With PET-OMat-S (machine-learned potential), we obtain for Ti4Zr4Bi3Sb (Amm2) (remark: doubtful: the cell and its end members may not have kept one structure) an energy of mixing ΔE_mix (reference states: TiZrBi and TiZrSb, both in space group I4/mmm) of 5.256 meV per atom.